First-principles data

| Formula | Space group | System | Theory | Remark | Electron work function [eV] |
|---|---|---|---|---|---|
| Ti₃NbRu₄ (110) | P4/mmm | 8.7-Å-thick slab | GGA-PBEsol | - | 4.6 |
| MnFe (112̄0) | P6̄m2 | 8.5-Å-thick slab | GGA-PBEsol | doubtful | 4.1 |
| Y₅NiAu₄ (101) | P4/mmm | 10.3-Å-thick slab | HSE | - | 3.6 |
| HgTl (110) | Pm3̄m | 13.3-Å-thick slab | HSE | doubtful | 3.6 |
| Mg₃Y₂ (110) | P4/mmm | 7.9-Å-thick slab | HSEsol | - | 3.7 |
| Ta₂Co₂AlSb (110) | I4̄2d | 6.1-Å-thick slab | r2SCAN+rVV10 | - | 4.4 |
| Heusler MgNi₂In (110) | Fm3̄m | 8.6-Å-thick slab | DFT-LDA | - | 4.2 |
| Sr2MgZn | P4/mmm | (110) surface, 8.2 Å film | GGA-PBEsol | - | 2.7 |
| NbPtS₂Se₂ | Pm | two-dimensional crystal, 1-layer slab | TASK | doubtful | 5.0 |
| Mg₂YPd₄Al (112̄0) | R3̄m | 9.0-Å-thick slab | HISS | - | 3.9 |
| ZrTiGe (101̄0) | P6̄2m | 12.2-Å-thick slab | GGA-PBEsol | - | 3.7 |
| Ti₃Ni (001) | Cmcm | 8.2-Å-thick slab | GGA-PBEsol | - | 4.0 |
| LaAgCu | - | (110)-cut slab, about 8 Å thick, orientation given in the ordered crystal's axes, with yttrium in place of the outermost lanthanum | HISS | - | 2.7 |
| Ti₄FeRh (101) | P4/mmm | 8.6-Å-thick slab | GGA-PBEsol | - | 3.4 |
| NbAu₂Ag | - | (110)-cut slab, about 8 Å thick, with copper in place of the outermost silver | GGA-PBEsol | - | 4.6 |
| Sn₂Si₃C₂Ge₃ (100) | I4̄m2 | 5.6-Å-thick slab | GGA-PBEsol | doubtful: the cells may differ in a second way, such as a distortion that only some of them made, so their differences needn't come from the stated change | 4.8 |